{"compound": "Ni9Pt2Sb", "space_group": "P-3m1", "system": "interstitial H (H_{i})", "method": "DFT-r2SCAN", "net spin moment change of the simulation cell after inserting one hydrogen atom [μB]": -0.93, "net magnetic moment reduction caused by one added H atom [μB]": 0.93}
{"compound": "Ni2ZnGa", "space_group": "Fm-3m", "system": "interstitial H (H_{i})", "method": "DFT-r2SCAN", "net spin moment change of the simulation cell after inserting one hydrogen atom [μB]": 0.00}
{"compound": "YAlO3", "space_group": "Pnma", "system": "interstitial H", "method": "SCAN", "net spin moment change of the simulation cell after inserting one hydrogen atom [μB]": 1}
{"compound": "Mg3InTe4", "space_group": "R-3m", "system": "interstitial H (H_{i})", "method": "DFT-r2SCAN", "net spin moment change of the simulation cell after inserting one hydrogen atom [μB]": 0.00}
{"compound": "NiPtSi2", "space_group": "Pmc21", "system": "interstitial H (H_{i})", "method": "DFT-r2SCAN", "net spin moment change of the simulation cell after inserting one hydrogen atom [μB]": 0.00}
{"compound": "Hf5Zr4Pt18", "space_group": "F-43m", "system": "interstitial H (H_{i})", "method": "DFT-r2SCAN", "net spin moment change of the simulation cell after inserting one hydrogen atom [μB]": 0.00}
{"compound": "PrNiGa", "space_group": "P4/nmm", "system": "interstitial H", "method": "DFT-r2SCAN", "remark": "4f moments left out", "net spin moment change of the simulation cell after inserting one hydrogen atom [μB]": 0.00}
{"compound": "BaBi3", "space_group": "Pm-3m", "system": "interstitial H (H_{i})", "method": "DFT-r2SCAN", "net spin moment change of the simulation cell after inserting one hydrogen atom [μB]": 0.00}